DFT results

| crystal | symmetry | functional | remark | ΔE_mix vs. C2/c MoF5 and C2/c WF5 [meV per atom] |
|---|---|---|---|---|
| MoWF10 | P-1 | r²SCAN | doubtful: it includes the strain energy of another functional's geometry | -38.54 |